1. cobalt-containing Σ = 3 (111)[1-10] symmetrical tilt (coherent twin) boundary in face-centred cubic Cu, substituting for Cu, 3.01 solute atoms per nm²: LDA + Landauer transport (remark: the same calculation in r2SCAN missed its lab check on pure metals' clean boundaries; the solute hardly binds there; the solute's site lies off the boundary plane; the functionals differ widely on the added resistance; what a magnetic solute adds depends strongly on the functional; may not be converged) specific resistance, ↑ spin channel only 0.195 fΩ m², AR_↓ 0.978 fΩ m²
2. Mn in fcc Rh (at the Σ5 (001) twist GB), substituting for Rh, 2.77 solute atoms per nm²: PBEsol + Landauer transport (remark: the same calculation in r2SCAN missed its lab check on pure metals' clean boundaries; what a magnetic solute adds depends strongly on the functional; may not be converged) specific resistance, ↑ spin channel only 0.946 fΩ m², AR_↓ 1.08 fΩ m²
3. B20 CoSi(001) / about 10 Å of melt-quenched TiN / B20 CoSi(001) junction, the lowest in energy of 3 small samples, listed from the bottom up, close-packed rows parallel: LDA + Landauer transport (remark: the same calculation in r2SCAN missed its lab check on sharp joins of pure metals; a learned potential made the glass; the film is partly ordered; sensitive to the cell, as the crystal has few channels; its magnetic state is unsure) specific resistance, ↑ spin channel only 112 fΩ m², AR_↓ 112 fΩ m²
4. Mn substituting for Al at the Σ5 (210)[001] symmetric tilt grain boundary in L12 Al3Sc, 2.68 solute atoms per nm²: PBEsol + Landauer transport (remark: the same calculation in r2SCAN missed its lab check on pure metals' clean boundaries; what a magnetic solute adds depends strongly on the functional; may not be converged) specific resistance, ↑ spin channel only 5.12 fΩ m², AR_↓ 4.04 fΩ m²
5. Mn-decorated Σ9 (221)[1-10] symmetric tilt grain boundary in fcc Ir, substituting for Ir, 1.13 solute atoms per nm²: r²SCAN + Landauer transport (remark: this method missed its lab check on pure metals' clean boundaries; what a magnetic solute adds depends strongly on the functional; may not be converged) specific resistance, ↑ spin channel only 1.36 fΩ m², AR_↓ 1.42 fΩ m²
6. Mn substituting for Al at the Σ3 (111)[1-10] symmetric tilt grain boundary in CsCl-type RuAl, 3.24 solute atoms per nm²: LDA + Landauer transport (remark: the same calculation in r2SCAN missed its lab check on pure metals' clean boundaries; the solute hardly binds there; the solute's site lies off the boundary plane; what a magnetic solute adds depends strongly on the functional; may not be converged) specific resistance, ↑ spin channel only 3.44 fΩ m², AR_↓ 3.05 fΩ m²
7. Co substituting for Al at the Σ5 (310)[001] symmetric tilt grain boundary in CsCl-type NiAl, 3.86 solute atoms per nm²: r²SCAN + Landauer transport (remark: this method missed its lab check on pure metals' clean boundaries; the functionals differ widely on the added resistance; what a magnetic solute adds depends strongly on the functional; may not be converged) specific resistance, ↑ spin channel only 1.09 fΩ m², AR_↓ 1.24 fΩ m²
8. Mn guest atoms at the symmetric (11-23)[1-100] tilt boundary of hcp Ru, substituting for Ru, 1.21 solute atoms per nm²: LDA + Landauer transport (remark: the same calculation in r2SCAN missed its lab check on pure metals' clean boundaries; what a magnetic solute adds depends strongly on the functional; may not be converged) specific resistance, ↑ spin channel only 1.28 fΩ m², AR_↓ 1.29 fΩ m²
9. Mn substituting for Cu at the (211) twin boundary in θ-CuAl2, 2.71 solute atoms per nm²: PBEsol + Landauer transport (remark: the same calculation in r2SCAN missed its lab check on pure metals' clean boundaries; may include another fault beside the boundary; what a magnetic solute adds depends strongly on the functional; the functionals differ on the solute's moment; may not be converged) specific resistance, ↑ spin channel only 2.09 fΩ m², AR_↓ 2.33 fΩ m²
10. Mn at the Σ3 symmetric tilt GB (coherent twin, plane (112), axis [1-10]) in bcc Mo, substituting for Mo, 8.22 solute atoms per nm²: LDA + Landauer transport (remark: the same calculation in r2SCAN missed its lab check on pure metals' clean boundaries; the solute changed the boundary's structure; the functionals differ widely on the added resistance; what a magnetic solute adds depends strongly on the functional; may not be converged) specific resistance, ↑ spin channel only 1.47 fΩ m², AR_↓ 1.48 fΩ m²
11. the Σ9 (114)[1-10] symmetric tilt grain boundary in rock-salt ZrN: LDA + Landauer transport (remark: the same calculation in r2SCAN missed its lab check on pure metals' clean boundaries; its magnetic state is unsure) specific resistance, ↑ spin channel only 4.94 fΩ m², AR_↓ 4.93 fΩ m²
12. Mn in place of Si at the (011) twin boundary in C54-phase TiSi2, 0.88 solute atoms per nm², with a the shortest axis and c the longest: LDA + Landauer transport (remark: the same calculation in r2SCAN missed its lab check on pure metals' clean boundaries; what a magnetic solute adds depends strongly on the functional; the functionals differ on the solute's moment; may not be converged) specific resistance, ↑ spin channel only 2.31 fΩ m², AR_↓ 2.01 fΩ m²